In3GaSe4 in Pm by r2SCAN+D3(BJ) -> calculated smallest valence-to-conduction band gap at the same k-point 0.755 eV
intermetallic MoRu$_{3}$ in Fm-3m by RPBE (remark: doubtful: the cell and its end members may not have kept one structure) -> alloy formation energy referenced to the Im-3m phases of molybdenum and ruthenium -47.04 meV per atom
VTaC$_{2}$ (vanadium tantalum carbide) in R-3m by PET-MAD-S 1.6 (machine-learned potential) -> ΔE$_{f}$ -0.7 eV/atom
AlInPAs in R3m, Si at the P position (Si$_{P}$) (next to 1 Al and 3 In), 1/8 substitution by LDA (remark: doubtful) -> calculated maximum bandgap in the neighbourhood of the Fermi energy 0.736 eV
LaMnSi$_{2}$ (lanthanum manganese silicide) in Cmcm, neutral La-site vacancy (V$_{La}$), periodic cell with 32 atoms by vdW-DF -> N(E) within ~0.4 eV of E$_{F}$ 0.532 states/eV per atom, spin polarization near E$_{F}$ -19.91 %, total magnetic moment per cell 14.13 μB, largest local spin magnetic moment μ$_{spin}$ 1.877 μB
AgAl in R-3m, (11-20) surface, 4.4 Å film by PBE (remark: doubtful: it includes the strain energy of another functional's geometry) -> E$_{surf}$ 0.9 J/m^2
In$_{4}$As$_{3}$N in Pm-3m by TPSS -> calculated bandgap energy 0.0 eV
V$_{2}$NbWO$_{8}$ (vanadium niobium tungsten oxide) in Imm2 by PBEsol -> net spin moment 0.3 μB per atom
TiAl (titanium monoaluminide), (110)-cut slab, ~8 Å slab cut parallel to the {100} planes of the cubic parent structure by LDA -> calculated bandgap energy 0.0 eV
AuBr in P42/ncm, sheet, 4 layers by r2SCAN+D3(BJ) -> energy of cleavage 0.3 J/m^2
ordered Mg$_{0.5}$Zn$_{0.5}$O in R3m, (11-20)-oriented surface, 6.5 Å thick film by rigid-ion Morse (force field) -> E$_{surf}$ 1.3 J/m^2
Zn$_{2}$PI in R3m, (11-20)-oriented surface, 6.0 Å thick film by revPBE -> electron affinity (EA) 3.3 eV
SrLi$_{4}$B$_{2}$O$_{6}$ in P4$_{2}$/mnm by MACE-MPA-0+D3(BJ) (machine-learned potential) -> ω$_{max}$(Γ) of the simulation cell 1286 1/cm
LaYRh$_{6}$B$_{2}$ (lanthanum yttrium rhodium boride) in P4/mmm by LDA (VWN) (remark: doubtful) -> N(E) within ~0.4 eV of E$_{F}$ 0.566 states/eV per atom
K$_{3}$Cl$_{2}$Br in Immm by PBE+D3(BJ) -> average volume per atom 32 Å3/atom
NaSb (sodium antimonide) in P2$_{1}$/c by r2SCAN -> minimum nearest-neighbour distance 2.858 Å
TiZrS$_{2}$Se$_{2}$ in P-3m1 by LDA (VWN) -> N(E) within ~0.4 eV of E$_{F}$ 0.221 states/eV per atom
CuI (cuprous iodide) in P3m1, 2D sheet, 3L by r2SCAN -> directionally averaged hole effective mass (harmonic mean) 0.572 m_0
Li$_{6}$SbBi in R-3m, neutral Li-site vacancy (V$_{Li}$) (next to 1 Bi, 10 Li and 3 Sb), -0.5% biaxial strain in the (0001) plane (cubic {111}), 32-atom supercell, referenced to the pure elements by PBEsol -> formation energy 1.0 eV
FePt (iron platinum) in R-3m, (11-20)-oriented surface, 8.1 Å thick film by WC -> E$_{vac}$ − E$_{F}$ 4.6 eV
MoW$_{2}$Ge$_{2}$Si$_{4}$ in Imm2, (010)-oriented surface, 9.8 Å thick film by PBE -> nearest-neighbor distance averaged over all atoms 2.584 Å, z$_{max}$ − z$_{min}$ of the slab's atomic positions 8.394 Å, minimum nearest-neighbour distance 2.513 Å
Si$_{3}$C in R3m by r2SCAN -> N(E) within ~0.2 eV of E$_{F}$ 0.155 states/eV per atom, avg. Fermi velocity v$_{F}$ 6.436 10⁵ m/s
W2S3Se in P2/m, sheet, 1 layer by LDA -> calculated smallest valence-to-conduction band gap at the same k-point 1.810 eV
Au3Cd in Pm-3m, (111) surface, 9.7 Å film by PW91 (remark: doubtful) -> N(E) within ~0.2 eV of E$_{F}$ 0.298 states/eV per atom